Calculated properties

- ScPbPBr2 (P-6m2): r²SCAN+rVV10 atomic volume 36.5 A^3/atom
- ordered Ge$_{0.75}$Si$_{0.25}$ (R$\bar{3}$m, no. 166), +1.5% biaxial strain in (0001), no Poisson relaxation: r2SCAN theoretical minimum vertical band gap 0.518 eV
- BaSrZrTiO6 (Pmm2), +4.5% biaxial strain in the (001) plane, other dimensions held: PBEsol harmonic mean of the directional hole effective masses 1.817 m0, strain energy E$_s$ 57.49 meV per atom, direction-averaged in-plane stress σ$_{ip}$ (positive for tension) 13.54 GPa
- NiCu$_3$Al$_4$ (Pmmm, no. 47), uniaxial strain ∥ [100]: +3.6%, transverse dimensions constant: PBEsol theoretical energy gap 0.00 eV
- Li4SrN2 (I41/amd), -1.5% biaxial strain in the (001) plane: PBEsol atomic volume 13.4 A^3/atom
- TeMoO6 (P4mm): WC atomic volume 14.4 A^3/atom
- Zn2SSe (Ima2): PET-MAD-S 1.6 (machine-learned potential) energy difference ΔE with respect to the R3m ordered configuration -1.458 meV per atom
- tellurium-I, -0.5% biaxial strain parallel to (0001): PBE a 4.492 Å, lattice constant c 5.974 Å, D$_{calc}$ 6.088 g cm⁻³, average nearest-neighbor distance 2.895 Å, minimum first-shell distance around Te 2.895 Å, maximum first-shell Te–neighbour separation r$_{max}$ 2.895 Å [experiment: unstrained Te (hexagonal, P3121): a = 4.457, c = 5.927 Å; unstrained Te (hexagonal-rhombohedral, P3121): density = 6.24 g/cm³ (293 K)]
- NiZnSn$_2$ (P$\bar{3}$m1, no. 164), -3% biaxial strain parallel to (0001): PBE atomic volume 19.0 A^3/atom
- SrCaIrO$_4$ (I4mm, no. 107): PBE net magnetization 0.09 μ_B/atom
- Cd5Hg3Te8 (Pm), Pm order with 54% unlike pairs: Stillinger-Weber (force field) atomic volume 33.9 A^3/atom
- In$_4$GaP$_2$As$_3$ (Imm2, no. 44), +3% biaxial strain parallel to (100): PBEsol atomic volume 27.6 A^3/atom